Task: estimate the BEEF-vdW result for NbWAlCu (Pmm2).
Answer: computed band gap 0.00 eV

Q: What does r2SCANh give for aluminium nitride (AlN)?
A: The computed smallest direct gap is 5.711 eV.
Measurements on it find a band gap of 6.2 eV (adamantine, 300 K).